Calculated properties

[DFT-r2SCAN] BaPt2In (R-3m): Drude plasma energy ħΩ_p = 4.75 eV, square root of the mean-square Fermi velocity = 7.75 ×10⁵ m/s, ρλ = 17.9 ×10⁻¹⁶ Ω m², ωp,min = 2.06 eV, highest plasma frequency ωp in any direction = 5.63 eV, resistivity × MFP along the best axis = 13.1 ×10⁻¹⁶ Ω m²
[r²SCAN+rVV10] CaLa4Y3Te8 (R-3m): Drude plasma energy ħΩ_p = 4.10 eV, square root of the mean-square Fermi velocity = 6.04 ×10⁵ m/s, ρλ = 18.8 ×10⁻¹⁶ Ω m², ωp,min = 4.02 eV, highest plasma frequency ωp in any direction = 4.26 eV, resistivity × MFP along the best axis = 17.6 ×10⁻¹⁶ Ω m²
[DFT-r2SCAN] Pt9Ga2Sn (P4/mmm): Drude plasma energy ħΩ_p = 2.66 eV, square root of the mean-square Fermi velocity = 2.83 ×10⁵ m/s, ρλ = 21.2 ×10⁻¹⁶ Ω m², ωp,min = 1.88 eV, highest plasma frequency ωp in any direction = 2.98 eV, resistivity × MFP along the best axis = 17.5 ×10⁻¹⁶ Ω m²
[DFT-r2SCAN] La5AuGe2 (I4/mcm): Drude plasma energy ħΩ_p = 1.96 eV, square root of the mean-square Fermi velocity = 2.49 ×10⁵ m/s, ρλ = 34.9 ×10⁻¹⁶ Ω m², ωp,min = 1.81 eV, highest plasma frequency ωp in any direction = 2.22 eV, resistivity × MFP along the best axis = 30.1 ×10⁻¹⁶ Ω m²
[DFT-r2SCAN] VW5Al2 (P-4m2): Drude plasma energy ħΩ_p = 3.45 eV, square root of the mean-square Fermi velocity = 4.65 ×10⁵ m/s, ρλ = 19.8 ×10⁻¹⁶ Ω m², ωp,min = 3.45 eV, highest plasma frequency ωp in any direction = 3.46 eV, resistivity × MFP along the best axis = 19.6 ×10⁻¹⁶ Ω m²
[DFT-r2SCAN] SrZrPt2Zn2 (P-3m1): Drude plasma energy ħΩ_p = 4.59 eV, square root of the mean-square Fermi velocity = 5.18 ×10⁵ m/s, ρλ = 13.4 ×10⁻¹⁶ Ω m², ωp,min = 2.43 eV, highest plasma frequency ωp in any direction = 5.35 eV, resistivity × MFP along the best axis = 10.3 ×10⁻¹⁶ Ω m²
[DFT-r2SCAN] Hf2Mn4Al3C3 (C2/c): Drude plasma energy ħΩ_p = 2.12 eV, square root of the mean-square Fermi velocity = 2.37 ×10⁵ m/s, ρλ = 27.9 ×10⁻¹⁶ Ω m², ωp,min = 1.88 eV, highest plasma frequency ωp in any direction = 2.44 eV, resistivity × MFP along the best axis = 21.7 ×10⁻¹⁶ Ω m²
[DFT-r2SCAN] Hf3MnRh2 (P4/mmm): Drude plasma energy ħΩ_p = 4.58 eV, square root of the mean-square Fermi velocity = 5.29 ×10⁵ m/s, ρλ = 12.9 ×10⁻¹⁶ Ω m², ωp,min = 3.15 eV, highest plasma frequency ωp in any direction = 5.14 eV, resistivity × MFP along the best axis = 10.5 ×10⁻¹⁶ Ω m²
[DFT-r2SCAN] La8Au2Ga (C2/m): Drude plasma energy ħΩ_p = 2.40 eV, square root of the mean-square Fermi velocity = 2.87 ×10⁵ m/s, ρλ = 26.3 ×10⁻¹⁶ Ω m², ωp,min = 2.03 eV, highest plasma frequency ωp in any direction = 2.62 eV, resistivity × MFP along the best axis = 22.7 ×10⁻¹⁶ Ω m²
[DFT-r2SCAN] Sc3Rh2IrSn3 (P-62m): Drude plasma energy ħΩ_p = 3.30 eV, square root of the mean-square Fermi velocity = 3.68 ×10⁵ m/s, ρλ = 18.1 ×10⁻¹⁶ Ω m², ωp,min = 3.10 eV, highest plasma frequency ωp in any direction = 3.67 eV, resistivity × MFP along the best axis = 15.7 ×10⁻¹⁶ Ω m²
[DFT-r2SCAN] Y2CoAl4Ge2 (I4/mmm): Drude plasma energy ħΩ_p = 2.99 eV, square root of the mean-square Fermi velocity = 5.58 ×10⁵ m/s, ρλ = 31.4 ×10⁻¹⁶ Ω m², ωp,min = 1.56 eV, highest plasma frequency ωp in any direction = 3.49 eV, resistivity × MFP along the best axis = 22.9 ×10⁻¹⁶ Ω m²
[r²SCAN+rVV10] PdZrTe3 (P2_1/m): Drude plasma energy ħΩ_p = 2.89 eV, square root of the mean-square Fermi velocity = 3.76 ×10⁵ m/s, ρλ = 23.8 ×10⁻¹⁶ Ω m², ωp,min = 1.64 eV, highest plasma frequency ωp in any direction = 3.98 eV, resistivity × MFP along the best axis = 13.2 ×10⁻¹⁶ Ω m²